{"formula": "titanium(III) nitride", "sg": "Fm-3m, cubic", "case": "P trapped at a vacancy of Ti, P next to 3 N, including the vacancy's formation, P taken from PH3 with release of H2, removed Ti referred to the pure element", "xc": "r2SCAN", "remark": "not checked against measurements", "heat of solution without zero-point correction [eV]": 6.37, "heat of solution with zero-point correction [eV]": 6.20}
{"formula": "the gas-phase dissociative ionization e⁻ + SbCl3(OMe2) → SbCl2(OMe2)⁺ + Cl + 2 e⁻", "xc": "r2SCAN-D4//ωB97X-D3(BJ)", "remark": "not checked against measurements", "thermodynamic threshold energy at 0 K [eV]": 10.15}
{"formula": "elementary step Hf(NH)Br4* → HfBr4* + NH* on HfN(100) with mixed Hf/N termination", "xc": "harmonic transition-state theory on rev-vdW-DF2", "remark": "this method missed its lab check on barriers; the saddle has no imaginary mode on a rigid slab; the barrier may be too low, as DFT didn't follow the whole path", "decadic logarithm of the forward rate coefficient in s⁻¹ at 200 °C": -8.8, "decadic logarithm of the forward rate coefficient in s⁻¹ at 300 °C": -5.1, "decadic logarithm of the forward rate coefficient in s⁻¹ at 400 °C": -2.6, "log10 of the reverse rate constant in s⁻¹ at 300 °C, per site at unit coverages": 3.0}
{"formula": "HfZrO4", "sg": "P21", "case": "Pd on Hf's site, an ordered alloy", "xc": "HSE06", "remark": "less sure for a partly filled d or f shell; a charge may not be stable; the carriers may be the host's own; the host's gap may be too narrow", "(+2/+1) thermodynamic transition level above the valence band edge [eV]": 0.69, "(+2/+1) thermodynamic transition level below the conduction band edge [eV]": 5.04}
{"formula": "fluorinated w-ZnO(10-10) (11.9 F/nm²)", "case": "ligand transfer F* + TiBr4 → Br* + TiFBr3, which hands Br to a top Zn atom (originally bonded to 4 F and 1 O), 1.34 nm² cell", "xc": "RPBE//r2SCAN+rVV10", "remark": "r2SCAN+rVV10 missed its lab check on barriers; a higher saddle may lie on the way; a ligand has nearly transferred in the adsorbed state; a lower path may exist; the barrier may be largely the molecule's release from another site; the surface is metastable, as it has a lower form", "ΔE‡ relative to the adsorbed state [eV]": -0.69, "overall activation energy with desorption included, taken as the largest climb from any state to a later one [eV]": 1.28}
{"formula": "elemental silicon", "case": "sulfur-tellurium pair (SSi–TeSi), in its lowest form at each charge", "xc": "DD-r2SCAN", "relaxation volume for q = +2, EF at the VBM [Å³]": 13.5, "ΔV_rel (q = +2, EF = EC) [Å³]": 8.0, "dE_f/dε_∥ ((001) biaxial strain, tension positive, charge state +2, EF = E_VBM) [meV/%]": -105, "minimum ∂E_form/∂ε over orientations, uniaxial tension along [110] with lateral relaxation, charge state +2, Fermi level at Ev [meV/%]": -101, "maximum strain derivative of the defect formation energy over orientations, uniaxial tension along [110], charge state +2, Fermi level at the VBM [meV/%]": 3}
{"formula": "germanium", "case": "indium-sulfur pair (InGe–SGe), in its lowest form at each charge", "xc": "HSE06", "lowest principal value of the force dipole tensor at defect charge q = 0 (positive when it dilates the crystal) [eV]": 2.3, "intermediate principal elastic dipole component, charge 0 (sign convention: positive = expansive) [eV]": 8.3, "largest principal value of the elastic dipole tensor in charge state 0 (positive for lattice expansion) [eV]": 8.3}
{"formula": "gallium zinc oxide (amorphous, 1 Ga per 1 Zn)", "case": "O atom (neighbours Ga at 1.83 Å (which has 4 O), Zn at 1.96 Å (4 O), Zn at 2.10 Å (5 O), Zn at 2.19 Å (3 O); 2.8 Å from the defect) at interstitial H (charge -1; as H on metal; nearest metals Zn at 1.6 Å, Zn at 1.6 Å, Ga at 2.7 Å, Ga at 3.0 Å and Ga at 3.4 Å)", "xc": "r2SCAN", "remark": "such values missed their lab check; a learned potential made the glass; usually not the lowest form at this charge; includes a lasting rearrangement of the glass", "NQCC C_Q for ¹⁷O [MHz]": 2.47, "η (EFG)": 0.61}